crystal; case; method; remark; result
dangling bond of N3≡Ga• type near the Si₃N₄ interface with both polar faces of Al₀.₂₅Ga₀.₇₅N; in Al₀.₂₅Ga₀.₇₅N, 0.6 Å from the metal-polar Al₀.₂₅Ga₀.₇₅N(0001)/Si₃N₄ interface (no. 1); HISS; "one site in one model; a metastable level in HSE06; the defect moves or rebonds away from this site; the same calculation in HSE06 failed its lab check on Si and SiC"; (0/-1) charge transition level above the VBM of Al₀.₂₅Ga₀.₇₅N 2.92 eV
interstitial H near the interface of Al2O3 on Al0.25Ga0.75N(0001); 5.0 Å into the amorphous Al2O3 from interface 1, the Ga face, (0001), of Al0.25Ga0.75N against Al2O3, bonded to 1 O at charge +1, bonded to 2 Al at charge -1; HISS; "one site in one model; its depth differs with its charge; the same calculation in HSE06 missed its lab check"; (+1/-1) charge transition level above the VBM of Al₀.₂₅Ga₀.₇₅N 3.59 eV